Calculated properties

At the r2SCAN level, a nitrogen substitutional on oxygen paired with a fluorine substitutional on oxygen (N$_{\mathrm{O}}$–F$_{\mathrm{O}}$) in monoclinic hafnium oxide [P2$_{1}$/c] (charge 0, on the O site with 3 Hf at 2.04 to 2.14 Å and the O site with 4 Hf at 2.14 to 2.25 Å) shows an average net Bader charge of 2 hafnium atoms at a distance of 1.8 Å from the defect centre of 2.61 e, a q$_{Bader}$(O) for one atom 2.6 Å from the defect center of -1.35 e, a q$_{Bader}$(O) for one atom 2.7 Å from the defect center of -1.30 e, a q$_{Bader}$(Hf) for one atom 2.7 Å from the defect center of 2.62 e, a q$_{Bader}$(O) for one atom 2.8 Å from the defect center of -1.35 e and a q$_{Bader}$(O) for one atom 2.9 Å from the defect center of -1.35 e.